DFT results

With r2SCAN, we obtain for the Mg-Ta-Co compound MgTaCo2 in P4/mmm a shortest Ta–Co distance of 2.56 Å and a shortest Mg–Co distance of 2.78 Å. Calculations on strontium platinum oxide (Sr2Pt2O7) in Fd-3m with r2SCAN yield a shortest Pt–O distance of 2.01 Å and a shortest Sr–O distance of 2.27 Å. Calculations on vanadium tungsten germanide (V3W3Ge2) in R32 with r2SCAN yield a shortest V–W distance of 2.42 Å and a shortest V–Ge distance of 2.66 Å. With r²SCAN+rVV10, we obtain for Ca8As5Br in I-4 a shortest Ca–As distance of 2.89 Å and a shortest Ca–Br distance of 3.07 Å. Calculations on Rb2Au2P2S6 in C2/m with r²SCAN+rVV10 yield a shortest P–S distance of 1.98 Å, a shortest Au–S distance of 2.30 Å and a shortest Rb–S distance of 3.44 Å. With r²SCAN+rVV10, we obtain for C4H14Ga2N2Se5 in C2/c a shortest N–H distance of 1.03 Å, a shortest H–C distance of 1.09 Å, a shortest H–Se distance of 2.28 Å, a Se–Se nearest-neighbor distance of 2.38 Å and a shortest Ga–Se distance of 2.41 Å. Calculations on Sr2Mg2GeSi in P-6m2 with r2SCAN yield a shortest Mg–Ge distance of 2.67 Å, a shortest Mg–Si distance of 2.67 Å and a shortest Sr–Mg distance of 3.45 Å. Calculations on magnesium dichromate in P21 with r2SCAN yield a shortest Cr–O distance of 1.56 Å and a shortest Mg–O distance of 2.00 Å.